Computed values

Crystal	Space group	System	Functional	Remark	Result
rearranged form of amorphous InGaZnO4 with OH, after replacing 5.2 OH per nm² by Cl	-	removal of one surface atom as ZnCl2(g), 1.16 nm² cell	HSE06//r2SCAN+rVV10	not checked against measurements; a rebuilt layer, which a real surface needn't reach; an upper bound; one patch of a glass that a learned potential made	lowest removal energy found among the sites, with any ligands supplied by the surface 2.76 eV
the reaction W(Cp)* + O* → W(cyclo[CCHCHCHCH])* + OH* on W(110)	-	-	r2SCAN+rVV10//rev-vdW-DF2	the same calculation in rev-vdW-DF2 missed its lab check	barrier height from the separately adsorbed reactants 1.55 eV
amorphous ternary oxide containing indium and gallium in a mole ratio of 1 to 2	-	Ga atom (bonded to 5 O; to 6 O without the defect; 2.47 Å from the defect) at an O vacancy (charge 0; the missing O was bonded to 2 In and 2 Ga; nearest metals Ga at 1.5 Å, In at 1.9 Å, In at 2.3 Å, Ga at 2.5 Å and Ga at 3.4 Å)	r²SCAN	not checked against measurements; a learned potential made the glass; with the core hole its sign may differ	initial-state Ga 1s core-level shift (CLS) from the mean Ga binding energy in the defect-free film -0.24 eV; Ga 1s BE shift (initial state only, same atom, defective minus pristine) 0.16 eV
gas-phase dissociation ZnMe(OMe) → ZnMe + OCH3	-	-	PBE0-D3(BJ)//ωB97X-D3(BJ)	not checked against measurements	bond dissociation energy at 0 K 3.50 eV
SiO2 film on the Si(001) substrate in model 4	-	O atom (bonded to 2 Si at 1.57 to 1.74 Å with an angle of 154°; 3.5 Å from the defect's centre; 4.7 Å into the amorphous SiO2 from the interface) at an O dangling bond (backed by one Si) (charge -1; 3.1 Å into the amorphous SiO2 from the interface) in a stack	HSE06 ΔSCF	atoms' shifts narrowly missed their lab check; one small model of the interface	O 1s core-level shift relative to the same atom in the defect-free structure -2.32 eV
SnO2:H (P42/mnm, 1.04% of O sites, [H] = 5.7×10²⁰ cm⁻³)	-	periodic array of neutral dopants, at the undoped r2SCAN lattice	r²SCAN	not checked against measurements	shift of the Fermi level relative to the conduction band edge due to spin-orbit coupling (rigid-band undoped host, same electron count) -0.001 eV
bare Ru(0001)	-	reaction Ru(tmm)(CO)3 → C7H5O3Ru* + H* (by C-H scission; Ru(tmm)(CO)3 = tricarbonyl(trimethylenemethane)ruthenium) at a full inhibitor layer of thiophene (bound by thiophene → C4H4S*; 2.5 per nm²), 1.57 nm² cell, gas at 10 Pa	transition-state theory on r2SCAN+rVV10	not checked against measurements; with estimated vibrations	log10(ν / s⁻¹) of the reaction out of the adsorbed state at 250 °C 12.5; log10 k_fwd (k_fwd in s⁻¹, adsorbed reactant) at 250 °C 2.4
*N(CH3)3 → *CH3N(CH2)CH3 + *H on Al3Ti(110) (Al-terminated)	-	-	r2SCAN+rVV10//rev-vdW-DF2	the same calculation in rev-vdW-DF2 missed its lab check	E_a from the adsorbed reactant 1.63 eV; apparent activation barrier, referenced to the gas-phase reactant 0.50 eV
P-4m2 phase of Si3Ge with arsenic substituted for 0.694% of its silicon atoms (2.5×10²⁰ dopants per cm³)	-	ordered alloy, periodic array of neutral dopants, site beside 2 Si and 2 Ge, at the undoped r2SCAN lattice, site symmetry mm2, no spin-orbit coupling	TASK on r2SCAN geometries	not checked against measurements; another form is close in energy, and other methods may prefer it	energy of the conduction valley at 0.33 of the way from Γ to Z relative to the band edge (undoped host) 0.254 eV; change on doping in the energy of the conduction valley at 0.33 of the way from Γ to Z relative to the band edge -0.009 eV
ditantalum nitride	P-31m	vacancy-mediated migration of Au, on Ta's site, paired with a vacancy of Ta	RPBE on r2SCAN geometries	the same calculation in r2SCAN missed its lab check	activation energy of diffusion at a fixed vacancy concentration 3.23 eV
clean Cu(111) surface	-	reaction HfI4 → HfI3* + I* at a full inhibitor layer of acetylacetone (enol) (bound by Hacac → C5H7O2* + ½ H2; 2.7 per nm²), 1.48 nm² cell, gas at 10 Pa	transition-state theory on optB88-vdW//r2SCAN+rVV10	not checked against measurements; from a constrained structure, not a true saddle; the inhibitors move aside, over an unknown barrier; the rate leaves out the wait in a deeper state, so may be far too fast; the top may be a constrained point on the way into the layer; with estimated vibrations	log₁₀ of the net reaction rate per surface site (s⁻¹) at 150 °C, side reactions ignored 0.5; log₁₀ of the net reaction rate per surface site (s⁻¹) at 250 °C, side reactions ignored 0.0; log₁₀ of the net reaction rate per surface site (s⁻¹) at 350 °C, side reactions ignored -0.3
polar orthorhombic (Pca21) ZrO2 with Ti on 6.25% of the cation sites	-	(001) film at -3% biaxial strain, one quasi-random Zr30Ti2O64 cell, uniform polarization reversal with the polar and spacer layers swapping roles	r²SCAN	the same calculation in r2SCAN+rVV10 missed its lab check; real films switch at far lower fields	E_c,int from the path's maximum slope, forward direction 12.2 MV/cm; ideal coercive field from the steepest point of the switching energy profile, backward 12.2 MV/cm
CoCp2 adsorbed on β-Si3N4(0001) with 6.0 NH2 and 6.0 NH per nm²	-	coverage 0.67 per nm², intact	HSE06-D3//r2SCAN+rVV10	not checked against measurements	adsorption energy (negative if bound) -0.56 eV
4H-silicon carbide	-	Si-site Co (Co_Si), on the 2b site with 4 C neighbours at a mean 1.89 Å	DD-RSH-CAM	this method missed its lab check on levels	zero-phonon line energy E_ZPL for capture of a hole by the defect with charge -2 1.83 eV; relaxation energy E_rel (hole capture, initial charge -2) 0.32 eV; mean phonon energy E_ph for capture of a hole by the -2 charge state 93 meV; HR factor S, lower limit (h⁺ capture, charge state -2) 3.4; classical hole capture barrier from the configuration coordinate diagram (initial charge -2) 1.79 eV; vertical emission energy for radiative hole capture by the -2 state 1.51 eV
acetylacetone dissociation (Hacac* → acac* + H*) on Mo(321)	-	Hacac: acetylacetone (enol), acac: acetylacetonate	non-spin-polarized r2SCAN+rVV10//rev-vdW-DF2	the same calculation in rev-vdW-DF2 missed its lab check; these minima needn't be the lowest	activation barrier of the forward step, referenced to the local minimum just before the saddle point 0.555 eV; reverse barrier from the local minimum just after the transition state 1.671 eV
a-MoO3 (4.1 OH/nm², model of Mo native oxide) vs. a-HfO2 (6.7 OH/nm²)	-	initial uptake of MoO2Cl2 after the inhibitor 3-hexyne (100 Pa; a full layer wherever it stays), precursor at 10 Pa	transition-state theory on r2SCAN+rVV10 (no better than guessing on published processes)	this method missed its lab check on sticking probabilities; first steps on ideal surfaces, not a film's selectivity; one patch of a glass that a learned potential made; the limits are for a further step that takes 1 s or no time; this approach missed its lab check on selectivity; uptake on oxidised Mo is rough	lower limit of the base-10 logarithm of the rate of uptake on oxidised Mo relative to that on HfO2 at 550 °C -5.1; upper limit of log10 of the uptake rate on oxidized Mo over that on HfO2 at 550 °C -2.1
amorphous SiO2 with 4.1 OH per nm²	-	Mo(CO)6 adsorbed on a full inhibitor layer of trimethoxy(propyl)silane (bound by Si(nPr)(OMe)3 + H* → SiC5H13O2* + CH4O; 2.8 per nm²), 1.45 nm² cell, gas at 10 Pa	transition-state theory on rev-vdW-DF2//r2SCAN+rVV10	not checked against measurements; one patch of a glass that a learned potential made; the slab has a lower form; with estimated vibrations	log10 of the equilibrium fractional coverage by the intact molecule at 250 °C, ignoring reactions -9.0
gas-phase dissociative ionization e⁻ + Ge(NHMe)4 → Ge(NHMe)3 + NHMe⁺ (rearranged) + 2 e⁻	-	-	r2SCAN-D4//ωB97X-D3(BJ)	not checked against measurements	minimum energy thermochemically required for the reaction at 0 K 9.23 eV
zinc-blende GeSi	F-43m	vanadium (V, which isn't a vacancy) on Ge's site, in the growth that favours it most, with chemical potentials relative to the elements of -1.39 eV for V and 0 eV for Ge	r2SCAN with HSE06 band edges	the defect may not keep this charge in a larger cell; not checked against measurements	formation energy in the +1 charge state with the Fermi level at the valence band maximum 3.94 eV
pristine (-111) facet of monoclinic-phase HfO2	-	ordered monolayer of the phosphonic acid C2H7O3P (R-PO(OH)2 → RPO3H* + H*, R = ethyl, H* on a surface anion)	rev-vdW-DF2	this kind of calculation missed its lab check; at one density or more, a proton has passed between the heads, so the equation gives their average form; at one density or more, protons moved, so the layer isn't quite the equation's product	packing density with the lower energy per molecule (2.29 vs. 4.58) 2.29 molecules/nm²
unsupported (001) thin film of I41/amd anatase TiO2 with a thickness of 6 metal-atom layers	-	2×2 cell, with 3 HCl taken up on each face per 57 Å² cell	r2SCAN+rVV10	not checked against measurements; sensitive to the arrangement of H	mean bond length of Cl bound to 1 cation (at the face with the lower vacuum level) 2.36 Å; mean Bader charge of Cl bound to 1 cation (at the face with the lower vacuum level) -0.62 e; mean cation–Cl bond length for 2-coordinate Cl on the lower-vacuum-level side 2.46 angstrom; average Bader charge of 2-fold cation-coordinated chlorine at the lower-vacuum-level surface -0.62 e; mean cation–O bond length for 2-coordinate O on the lower-vacuum-level side 1.78 angstrom; average Bader charge of 2-fold cation-coordinated oxygen at the lower-vacuum-level surface -1.03 e
dissociative electron attachment to gas-phase SnHI3 yielding I⁻ and SnHI2	-	-	r2SCAN-D4//ωB97X-D3(BJ)	not checked against measurements	minimum energy thermochemically required for the reaction at 0 K -0.62 eV
clean α-Al2O3(0001) surface	-	surface Al atom (bonded to 3 O, and to F of the adsorbate; 0.4 Å above the adsorbate-free surface's top heavy atom) beside intact adsorbed BF3, coverage 0.73 per nm²	HSE06 ΔSCF on r2SCAN+rVV10 geometries	its lab check passed, but had no case like this; partly dissociated, with a bond stretched by over 18%	Al 2p3/2 CLS relative to the substrate component 0.63 eV
hexagonal MoS2 (2H, P63/mmc) with 12.5% Re occupancy of the Mo site (2.3×10²¹ Re atoms/cm³)	-	bulk layered crystal, periodic array of neutral dopants, at the undoped r2SCAN+rVV10 lattice, no spin-orbit coupling	r2SCAN on r2SCAN+rVV10 geometries	not checked against measurements	centre of the Re d level in the conduction band measured from the top of the valence band 1.25 eV; energy above the valence band edge of the bottom of the conduction-band Re d level 0.760 eV; upper edge of the rhenium d resonance in the conduction band with respect to the valence-band maximum 1.42 eV; fractional occupation of the Re d level in the conduction band 22 %; percentage rhenium character of the resonant Re d level in the conduction band 33 %
amorphous Ta2O5 with 4.7 OH per nm²	-	reaction O-H* + Ru(EtCp)2 → O-Ru(EtCp)* + EtCpH (Ru(EtCp)2 = bis(ethylcyclopentadienyl)ruthenium) at a full inhibitor layer of aniline (bound by aniline + OH* → C6H6N* + H2O; 3.9 per nm²), less one molecule per cell,, 1.27 nm² cell, gas at 10 Pa	transition-state theory on rev-vdW-DF2//r2SCAN+rVV10	not checked against measurements; crowded by its periodic images; from a constrained structure, not a true saddle; one patch of a glass that a learned potential made; the product can fall back, so it assumes a further step that takes 1 s; the slab has a lower form; with estimated vibrations	log₁₀ of the net reaction rate per surface site (s⁻¹) at 150 °C, side reactions ignored -20.3; log₁₀ of the net reaction rate per surface site (s⁻¹) at 250 °C, side reactions ignored -15.7; log₁₀ of the net reaction rate per surface site (s⁻¹) at 350 °C, side reactions ignored -12.5
an isolated pair of neutral Rb and Hf atoms	-	lowest electronic state found, head-on collision, by centre-of-mass energy	scalar-relativistic MP2	not checked against measurements	r_min(E = 300 eV) 0.930 angstrom; r_min(E = 1000 eV) 0.685 angstrom; r_min(E = 3000 eV) 0.507 angstrom
Si_3≡Si• defect near the interface of SiO2 on Si-strained Si0.75Ge0.25(001)	-	0.8 Å into the Si0.75Ge0.25 from interface 2, total charge 0, reaction: Si• + NH3 → Si-NH2 + H	HISS	one path at one site in one model; the bonds that change differ from those named; the released atom ends up bonded, not free; not checked against measurements	forward activation energy 1.87 eV
Ni(Me-amd)2 adsorbed on Ni(111)	-	Me-amd: N,N'-dimethylacetamidinate	rev-vdW-DF2	this method missed its lab check	adsorption energy E_ads (negative = bound) -3.37 eV; formation energy taking Ni(s), CH4(g), NH3(g) and H2(g) as the reference states 7.07 eV
gallium(III) nitride	P6_3mc	interstitial Cu at the I1 stacking fault on (0001), charge +1	HSE06 on r2SCAN geometries	not checked against measurements	minimum segregation energy over sites in the planar fault, for the side of the polar fault on which the defect has the lower energy, negative if bound to the fault -0.104 eV
β-Ga2O3 (C2/m) with Al on 8.33% of the Ga sites (3.2×10²¹ cm⁻³)	-	periodic array of neutral dopants, site beside 6 O, at the undoped r2SCAN lattice, site symmetry m, no spin-orbit coupling	TASK on r2SCAN geometries	not checked against measurements; another form is close in energy, and other methods may prefer it	rms electron–defect scattering matrix element of the dopant multiplied by supercell volume Ω, for q = 0.87 Å⁻¹ at 1.74 eV from the conduction band edge 24 eV Å³
amorphous ternary oxide containing indium and gallium in a mole ratio of 3 to 1	-	O atom (bonded to 3 In; 3.70 Å from the defect) at interstitial H (charge -1; as H on metal; nearest metals In at 1.8 Å, In at 2.0 Å, Ga at 2.4 Å, In at 2.9 Å and In at 3.5 Å)	HSE06 on r2SCAN geometries	such values missed their lab check; a learned potential made the glass; usually not the lowest form at this charge; includes a lasting rearrangement of the glass	¹⁷O QCC (C_Q) 6.34 MHz
[Co(C2H3O2)(OH)(H2O)4] (solvent: water)	-	octahedral, quartet, ligand bound by 1 carboxyl O; ligand, in any protonation state: acetate	B3LYP-D4/C-PCM with no outer waters	-	O-H bond distance (most positive H) 0.971 angstrom; zero-point energy correction 418.9 kJ/mol; coordination number of Co 6